{"compound": "LaFe2Co2B", "space_group": "Cmm2", "method": "r2SCAN", "Co 3d electron count per atom (filled states)": 7.8, "DOS-weighted average of E − EF over occupied Co 3d states [eV]": -2.22, "B 2p electron count per atom (filled states)": 2.8, "DOS-weighted average of E − EF over occupied B 2p states [eV]": -3.59}
{"compound": "Mg6Sn2Si", "space_group": "Immm", "method": "r2SCAN", "elastic shear modulus [GPa]": 39.8, "E-modulus [GPa]": 94.3, "Poisson's ratio": 0.18, "theoretical density [g/cc]": 3.14, "B [GPa]": 49.6, "Ranganathan–Ostoja-Starzewski anisotropy index": 0.03}
{"compound": "NaAg5Cl8", "space_group": "I-4", "method": "r2SCAN+rVV10", "resistivity × MFP, worst axis [×10⁻¹⁶ Ω m²]": 76.1}
{"compound": "Ce5V2O12", "space_group": "P1", "method": "r2SCAN+U", "net magnetic moment μ [Bohr magnetons per atom]": 0.32}